* ordered Ga0.5Al1.5AsBi (space group P3m1, trigonal): PBEsol wavenumber of the lowest-lying optical phonon at the Brillouin zone centre (negative if imaginary) 28.79 cm-1
* Cu2HgSiSe3S (space group Cm, monoclinic): PET-MAD-S 1.6 (machine-learned potential) polycrystalline shear modulus in the Voigt-Reuss-Hill approximation 25.53 GPa, isotropic Young's modulus in the Voigt–Reuss–Hill (VRH) scheme 67.64 GPa, max. Γ phonon freq. (computed cell) 443.2 cm-1, mixing enthalpy with respect to I-42m Cu2HgSiS4 and I-42m Cu2HgSiSe4 3.520 meV/atom, Poisson's ratio (Hill) 0.325, longitudinal acoustic velocity (polycrystalline average) 4.054 km/s
* Rb2LiSbCl6 (space group Fm-3m, cubic): HSE06 cell volume per atom 28.4 Å³/atom
* SrRhGa3 (space group I4mm, tetragonal): PBEsol+DMFT largest persistent d-electron local moment in the paramagnet 0.037 Bohr magnetons, maximum instantaneous local moment of a d shell 1.121 Bohr magnetons, quasiparticle mass renormalisation 1.034
* Y2Ag2Te (space group P-6m2, hexagonal): MACE-MPA-0 (machine-learned potential) polycrystalline shear modulus in the Voigt-Reuss-Hill approximation 22.76 GPa, isotropic Young's modulus in the Voigt–Reuss–Hill (VRH) scheme 60.47 GPa, elastic constant C11 96.45 GPa, elastic constant C12 53.45 GPa, elastic constant C13 37.94 GPa, elastic constant C33 82.60 GPa
* TiRu3 (space group Pm-3m, cubic): PBEsol wavenumber of the lowest-lying optical phonon at the Brillouin zone centre (negative if imaginary) 140.6 cm-1
* ordered In0.2Al0.8Sb0.2As0.8 (space group R3m, rhombohedral), +1% biaxial (11-20) strain at constant perpendicular cell length: PBEsol wavenumber of the lowest-lying optical phonon at the Brillouin zone centre (negative if imaginary) 37.01 cm-1
* YB2 (space group I4/mmm, tetragonal), lattice fixed to that of YC2: HSE06 near-Fermi-level density of states (DOS, window half-width ≈ 0.2 eV) 0.383 states/eV per atom, average Fermi velocity 7.028 10⁵ m/s